Computed values

Zr2Ni3Si4 [P-3m1, No. 164] was studied in HSE06, where its N(E) within ~0.2 eV of E_F equals 0.282 states/eV per atom.